{"compound": "Si vacancy with added 4 H near the interface of SiO2 on the polar faces of 4H-SiC", "system": "0.7 Å from the SiO2/4H-SiC(0001) Si-face interface (interface 1), on the 4H-SiC side", "method": "HISS", "remark": "one site in one model; a metastable level in HSE06; a broken-symmetry spin state; its depth differs with its charge; the same calculation in HSE06 missed its lab check", "Fermi level above the 4H-SiC VBM at which charge states +2 and +1 have equal formation energy [eV]": 1.31}